Crystal, Symmetry, Functional, Remark, Result
TiCr2In, No. 131, DFT (r2SCAN), -, ρ 6.48 g cm⁻³; energy relative to competing phases 185 meV atom⁻¹; cohesion energy 3.46 eV per atom; Fermi-level density of states 0.64 per eV per atom
LiBeSc5V2N8, No. 156, DFT (r2SCAN), -, ρ 4.45 g cm⁻³; energy relative to competing phases 100 meV atom⁻¹; cohesion energy 5.98 eV per atom; Fermi-level density of states 0.18 per eV per atom
Li3GeS2, No. 164, DFT (r2SCAN), -, E_f -1.18 eV per atom
Sc2NbO5, No. 14, DFT (r2SCAN), -, E_f -3.40 eV per atom
LaMgTiN3, No. 15, DFT (r2SCAN), -, E_f -1.54 eV per atom
BaLa5Ir3, No. 11, DFT (r2SCAN), -, E_f -0.64 eV per atom
Sc7Si3, No. 123, DFT (r2SCAN), the magnetic order is undecided, magnetic moment per atom 0.05 μB/atom
Cs3OsO4, No. 139, DFT (r2SCAN), the magnetic order is undecided, largest atom-resolved magnetic moment 0.34 Bohr magnetons; spontaneous magnetization 0.06 T; energy by which FM order is favored over the best competing order -1 meV per magnetic atom